When the (101) Bi2NiZr4 surface [I4/mcm, no. 140] (d_slab = 9.2 Å) is calculated with GGA-PBEsol, the electron work function is 3.6 eV.